V3Mn5Si16 [#139] by r2SCAN → bulk elastic modulus 187 GPa
antiperovskite Mg3BiN by r2SCAN → bulk elastic modulus 81 GPa
Zn5Re2N8 [#119] by r2SCAN → bulk elastic modulus 131 GPa
niobium digermanide (NbGe2) [#70] by r2SCAN → bulk elastic modulus 147 GPa